First-principles data

[r²SCANh, of the electrons alone, at long wavelengths] tetragonal Ca₃HgTi₄O₁₂ in P4₂2₁2: birefringence = 0.046, RI = 2.315
[r²SCANh, of the electrons alone, at long wavelengths] CsReO4 in I41/a: birefringence = 0.008, RI = 1.582
[r²SCANh, of the electrons alone, at long wavelengths] Sr2Si(CN2)4 in I-42m: birefringence = 0.362, RI = 1.745
[HSE06, of the electrons alone, at long wavelengths] hexagonal LuAlO₃ in P6₃/mmc: birefringence = 0.049, RI = 1.852; vs experiment: LuAlO3 (Pnma): refractive index = 1.94 (single crystal, at 365 nm, Ce-activated)